Simulation summary

## orthorhombic scandium hafnium selenide (Sc₂HfSe₄) [Cmmm], (201) facet
r²SCAN results
γ_surf: 0.46 J/m²

## monoclinic magnesium cadmium telluride (Mg₂CdTe₃) [Cc], (331̄) facet
r2SCAN+rVV10 results
γ_surf: 0.44 J/m²

## one-dimensional long-period superstructure PdCu₃(101) [P4/mmm]
r²SCAN results
γ_surf: 1.83 J/m²

## tetragonal Cs₄K₂Au intermetallic [I4/mmm], (103) facet
r²SCAN results
remark: perhaps lowered by a distortion
γ_surf: 0.09 J/m²

## hexagonal bismuth zirconium telluride (BiZr₄Te₃) [P6̄m2], (101̄3) facet
r2SCAN+D4 results
γ_surf: 1.17 J/m²

## orthorhombic barium platinum antimonide (Ba₃Pt₄Sb₄) [Immm], (013) facet
r2SCAN+rVV10 results
γ_surf: 0.85 J/m²

## hexagonal hafnium nickel antimonide (Hf₆NiSb₂) [P6̄2m], (112̄0) facet, NSP calculation
PBEsol results
γ_surf: 1.83 J/m²

## monoclinic rhodium platinum germanide (Rh₁₆Pt₇Ge) [Cm], (100) facet
r²SCAN results
γ_surf: 2.39 J/m²

## Zr6O2N [P-31m], (0001) surface
r²SCAN results
γ_surf: 1.72 J/m²

## orthorhombic indium fluoride (InF) [Pbcm], (201) facet
r2SCAN+rVV10 results
γ_surf: 0.31 J/m²

## orthorhombic Y₁₂Cu₅In intermetallic [Immm], (011) facet
PBEsol results
γ_surf: 1.25 J/m²

## magnesiochromite (MgCr₂O₄), (310) facet
r2SCAN+U+rVV10 results
remark: may be polar
γ_surf: 2.29 J/m²